Computed values

ordered Hf₀.₅Zr₀.₅N (P4/mmm)
functional: DFT (PBE)
remark: without LO-TO splitting
highest-frequency Γ mode without LO–TO splitting: 502 cm^-1

TiTa₃NbC₅ (Imm2)
functional: PET-OMat-S (machine-learned potential)
remark: without LO-TO splitting
highest-frequency Γ mode without LO–TO splitting: 634 cm^-1

ordered InP₀.₅Sb₀.₅ (R3̄m)
functional: DFT (PBE)
remark: without LO-TO splitting
highest-frequency Γ mode without LO–TO splitting: 166 cm^-1

InGaAlAs₃ (P3m1)
functional: MACE-MPA-0+D3(BJ) (machine-learned potential)
remark: without LO-TO splitting
highest-frequency Γ mode without LO–TO splitting: 349 cm^-1